Calculated properties

With r2SCAN, we obtain for HfReP (space group P-62m) a calculated band gap of 0.0 eV.